Computed values

Q: What does MS-B86bl give for MgV3O4F4 (space group Pm)?
A: The largest spin moment on one atom is 1.795 μB.

Q: What does r2SCAN give for a (110) film of Cs2NaTiCl6 (about 11 Å thick, with Br for the outermost Cl)?
A: The largest spin moment on one atom is 0.887 μB.